Calculated properties

| Compound | Space group | System | Functional | Remark | Surface formation energy [J m-2] |
|---|---|---|---|---|---|
| (0 0 1)-oriented Zn2PdBa surface | Cmcm | 15.1 Å thick film | DFT-PBEsol | - | 0.8 |
| (0 0 1)-oriented GaZr2Y surface | Cmcm | 8.3 Å thick film | DFT-PBEsol | - | 1.5 |
| (11-20)-oriented ordered In0.2Ga0.8P surface | R3m | 5.9 Å thick film | DFT (r2SCAN) | - | 0.9 |
| (0 1 0)-oriented SnPb4Se2Te3 surface | Cm | 4.4 Å thick film | r2SCAN+rVV10 | doubtful: it includes the strain energy of another functional's geometry | 0.3 |
| (0001)-oriented SnPd2Ti2 surface | R-3m | 14.2 Å thick film | DFT-PBEsol | - | 1.8 |
| CdHg4S5 | Cm | (010) surface, 8.3 Å film | PET-MAD-S 1.6 (machine-learned potential) | - | 0.3 |
| (1 1 0)-oriented Al5IrFe4 surface | P4/mmm | 4.1 Å thick film | DFT (r2SCAN) | - | 1.5 |
| (10-10)-oriented SnCdCl6 surface | R-3 | 9.0 Å thick film | revTPSS | doubtful: it includes the strain energy of another functional's geometry | 0.1 |
| (1 1 0)-oriented Ga3PtRu2 surface | P4/mmm | 8.6 Å thick film | PET-OMAD-S (machine-learned potential) | - | 1.5 |
| tetragonal TlS | I4/mcm | (100) surface, 3.8 Å film | DFT-PBEsol | - | 0.2 |
| (11-20)-oriented TaHf2VC4 surface | R-3m | 7.9 Å thick film | DFT-PBEsol | - | 3.5 |
| (10-10)-oriented Zr2Hf surface | P6/mmm | 17.1 Å thick film | r2SCAN+D3(BJ)-ATM | - | 2.3 |
| (1 1 0)-oriented V2Y2O7 surface | C2/m | 5.3 Å thick film | MACE-MPA-0+D3(BJ) (machine-learned potential) | - | 1.1 |
| (1 1 0)-oriented VHf2C3 surface | I4/mmm | 9.0 Å thick film | DFT (LDA) | doubtful: it includes the strain energy of another functional's geometry | 1.7 |
| Ni2SeTe2 | P-1 | (001) surface, 5.0 Å film | HSEsol | doubtful: it includes the strain energy of another functional's geometry | 0.3 |
| (1 0 0)-oriented ordered Sr0.5Ca0.5Si2 surface | I-4m2 | 4.3 Å thick film | DFT (r2SCAN) | - | 0.9 |